an O vacancy with added F near the interface of amorphous HfO2 on amorphous SiO2, 2.0 Å into the amorphous HfO2 from interface 1 by HISS (remark: one site in one model; shallow levels aren't counted) -> most stable charge state over the full EF range of the a-HfO2 bandgap 1 e